* Rb3SbSe4 (Pnma): r2SCAN+rVV10 lattice thermal conductivity in its best direction at 300 K by the Boltzmann equation in r2SCAN 0.38 W/(m K)
* lithium nitrate (LiNO3) (R-3c): r2SCAN+rVV10 lattice thermal conductivity in its best direction at 300 K by the Boltzmann equation in r2SCAN 3.78 W/(m K)
* high-pressure orthorhombic iron tetraphosphide: r2SCAN meta-GGA lattice thermal conductivity in its best direction at 300 K by the Boltzmann equation in r2SCAN 40.28 W/(m K)
* rock salt magnesium oxide, temperature: 300: r2SCAN+rVV10 lattice thermal conductivity in its best direction at 300 K by the Boltzmann equation in r2SCAN 62.68 W/(m K), mean lattice thermal conductivity with one isotope of each element at 300 K by the Boltzmann equation in r2SCAN 72.31 W/(m K), share of the heat-carrying phonons' scattering that is by four-phonon collisions at 300 K by the Boltzmann equation in r2SCAN 9.9 %, free path beyond which half of the heat is carried at 300 K by the Boltzmann equation in r2SCAN 44.5 nm, lattice thermal conductivity along a at 300 K by the Boltzmann equation in r2SCAN 62.68 W/(m K), lattice thermal conductivity along b at 300 K by the Boltzmann equation in r2SCAN 62.68 W/(m K) [measured: thermal conductivity 37 W/(m K) (ceramic, 300 K)]
* β-NaFeO2-type magnesium silicon nitride, temperature: 300: r2SCAN meta-GGA lattice thermal conductivity in its best direction at 300 K by the Boltzmann equation in r2SCAN 61.33 W/(m K), mean lattice thermal conductivity with one isotope of each element at 300 K by the Boltzmann equation in r2SCAN 60.74 W/(m K), share of the heat-carrying phonons' scattering that is by four-phonon collisions at 300 K by the Boltzmann equation in r2SCAN 2.1 %, free path beyond which half of the heat is carried at 300 K by the Boltzmann equation in r2SCAN 212.8 nm, lattice thermal conductivity along a at 300 K by the Boltzmann equation in r2SCAN 53.98 W/(m K), lattice thermal conductivity along b at 300 K by the Boltzmann equation in r2SCAN 61.33 W/(m K) [measured: thermal conductivity 21.9 W/(m K) (ceramic)]
* rhombohedral aluminum carbide: r2SCAN meta-GGA lattice thermal conductivity in its best direction at 300 K by the Boltzmann equation in r2SCAN 28.53 W/(m K), share of the lattice thermal conductivity in r2SCAN at 300 K that is left in grains of 50 nm 47.8 %
* distrontium cerate (Sr2CeO4) (Pbam): r2SCAN meta-GGA lattice thermal conductivity in its best direction at 300 K by the Boltzmann equation in r2SCAN 8.08 W/(m K)
* LiNbO3-type magnesium titanate (R3c): r2SCAN meta-GGA lattice thermal conductivity in its best direction at 300 K by the Boltzmann equation in r2SCAN 12.75 W/(m K)
* K2SnSe3 (P-1): r2SCAN+rVV10 lattice thermal conductivity in its best direction at 300 K by the Boltzmann equation in r2SCAN 0.81 W/(m K)
* BeGaAlTe4 (I-4): r2SCAN meta-GGA lattice thermal conductivity in its best direction at 300 K by the Boltzmann equation in r2SCAN 8.75 W/(m K)
* Mg2Ge3O8 (C2/m): r2SCAN meta-GGA lattice thermal conductivity in its best direction at 300 K by the Boltzmann equation in r2SCAN 24.61 W/(m K)
* BaW2O6 (Cmcm), temperature: 300: r2SCAN meta-GGA (remark: without scattering by electrons; metallic, and in good metals electrons carry most of the heat; the lattice part leaves out scattering by electrons, so may be too high) lattice thermal conductivity in its best direction at 300 K by the Boltzmann equation in r2SCAN 16.06 W/(m K), mean lattice thermal conductivity with one isotope of each element at 300 K by the Boltzmann equation in r2SCAN 9.65 W/(m K), lattice thermal conductivity along a at 300 K by the Boltzmann equation in r2SCAN 5.73 W/(m K), lattice thermal conductivity along b at 300 K by the Boltzmann equation in r2SCAN 6.89 W/(m K), lattice thermal conductivity along c at 300 K by the Boltzmann equation in r2SCAN 16.06 W/(m K)
* RbScS2 (P6_3/mmc): r2SCAN meta-GGA lattice thermal conductivity in its best direction at 300 K by the Boltzmann equation in r2SCAN 5.04 W/(m K)
* CsSb2S4 (P-1): r2SCAN+rVV10 lattice thermal conductivity in its best direction at 300 K by the Boltzmann equation in r2SCAN 1.38 W/(m K)
* Ca3PbSe4 (Pmmm): r2SCAN+rVV10 lattice thermal conductivity in its best direction at 300 K by the Boltzmann equation in r2SCAN 6.15 W/(m K)
* orthorhombic strontium stannate (Pnma): r2SCAN meta-GGA lattice thermal conductivity in its best direction at 300 K by the Boltzmann equation in r2SCAN 4.97 W/(m K)
* Bi2CdO2Se2 (P4_2/nmc): r2SCAN+rVV10 lattice thermal conductivity in its best direction at 300 K by the Boltzmann equation in r2SCAN 2.35 W/(m K)
* zinc blende GeSi: r2SCAN+rVV10 lattice thermal conductivity in its best direction at 300 K by the Boltzmann equation in r2SCAN 135.95 W/(m K), rise in the lattice thermal conductivity in r2SCAN with dispersion forces at 300 K with one isotope of each element 49.2 %
* stannite-type CuZn2GaSe4: r2SCAN meta-GGA lattice thermal conductivity in its best direction at 300 K by the Boltzmann equation in r2SCAN 9.94 W/(m K)
* MgCdZn2Te4 (I-42m): r2SCAN+rVV10 lattice thermal conductivity in its best direction at 300 K by the Boltzmann equation in r2SCAN 6.50 W/(m K)
* Rb2HfTe3O12 (R-3m), temperature: 300: r2SCAN meta-GGA lattice thermal conductivity in its best direction at 300 K by the Boltzmann equation in r2SCAN 2.64 W/(m K), mean lattice thermal conductivity with one isotope of each element at 300 K by the Boltzmann equation in r2SCAN 2.40 W/(m K), share of the heat-carrying phonons' scattering that is by four-phonon collisions at 300 K by the Boltzmann equation in r2SCAN 23.6 %, free path beyond which half of the heat is carried at 300 K by the Boltzmann equation in r2SCAN 5.2 nm, lattice thermal conductivity along a at 300 K by the Boltzmann equation in r2SCAN 2.64 W/(m K), lattice thermal conductivity along b at 300 K by the Boltzmann equation in r2SCAN 2.64 W/(m K)
* MgAl2SiN4 (I-42m): r2SCAN meta-GGA lattice thermal conductivity in its best direction at 300 K by the Boltzmann equation in r2SCAN 125.91 W/(m K)
* Nd2GeI2 (P-3m1): r2SCAN+rVV10 lattice thermal conductivity in its best direction at 300 K by the Boltzmann equation in r2SCAN 6.73 W/(m K)
* ZnB4O7 (Cmcm): r2SCAN meta-GGA lattice thermal conductivity in its best direction at 300 K by the Boltzmann equation in r2SCAN 25.17 W/(m K)
* Ac3BiO7 (Cmcm): r2SCAN meta-GGA lattice thermal conductivity in its best direction at 300 K by the Boltzmann equation in r2SCAN 3.71 W/(m K)
* Mg4CdSe5 (P3m1): r2SCAN meta-GGA lattice thermal conductivity in its best direction at 300 K by the Boltzmann equation in r2SCAN 10.94 W/(m K), rise in the lattice thermal conductivity in r2SCAN at 300 K with one isotope of each element 6.74 %
* Cu3In2GaSe6 (C2): r2SCAN meta-GGA lattice thermal conductivity in its best direction at 300 K by the Boltzmann equation in r2SCAN 5.83 W/(m K)
* ZnBeGe2N4 (Pc), temperature: 300: r2SCAN meta-GGA lattice thermal conductivity in its best direction at 300 K by the Boltzmann equation in r2SCAN 45.27 W/(m K), mean lattice thermal conductivity with one isotope of each element at 300 K by the Boltzmann equation in r2SCAN 47.92 W/(m K), share of the heat-carrying phonons' scattering that is by four-phonon collisions at 300 K by the Boltzmann equation in r2SCAN 2.0 %, free path beyond which half of the heat is carried at 300 K by the Boltzmann equation in r2SCAN 231.1 nm, lattice thermal conductivity along a at 300 K by the Boltzmann equation in r2SCAN 40.45 W/(m K), lattice thermal conductivity along b at 300 K by the Boltzmann equation in r2SCAN 43.52 W/(m K)
* Cd4ZnS5 (I-4), temperature: 300: r2SCAN meta-GGA lattice thermal conductivity in its best direction at 300 K by the Boltzmann equation in r2SCAN 9.29 W/(m K), mean lattice thermal conductivity with one isotope of each element at 300 K by the Boltzmann equation in r2SCAN 9.01 W/(m K), share of the heat-carrying phonons' scattering that is by four-phonon collisions at 300 K by the Boltzmann equation in r2SCAN 22.7 %, free path beyond which half of the heat is carried at 300 K by the Boltzmann equation in r2SCAN 193.4 nm, lattice thermal conductivity along a at 300 K by the Boltzmann equation in r2SCAN 9.29 W/(m K), lattice thermal conductivity along b at 300 K by the Boltzmann equation in r2SCAN 9.29 W/(m K)
* Ca3Ga2N4 (C2/c): r2SCAN meta-GGA lattice thermal conductivity in its best direction at 300 K by the Boltzmann equation in r2SCAN 5.76 W/(m K)
* CoPd2F9 (P-3), temperature: 300: r2SCAN meta-GGA (remark: without scattering by spins) lattice thermal conductivity in its best direction at 300 K by the Boltzmann equation in r2SCAN 10.81 W/(m K), mean lattice thermal conductivity with one isotope of each element at 300 K by the Boltzmann equation in r2SCAN 8.57 W/(m K), lattice thermal conductivity along a at 300 K by the Boltzmann equation in r2SCAN 7.39 W/(m K), lattice thermal conductivity along b at 300 K by the Boltzmann equation in r2SCAN 7.39 W/(m K), lattice thermal conductivity along c at 300 K by the Boltzmann equation in r2SCAN 10.81 W/(m K)
* SrZn2As2 (P-3m1): r2SCAN meta-GGA lattice thermal conductivity in its best direction at 300 K by the Boltzmann equation in r2SCAN 5.87 W/(m K)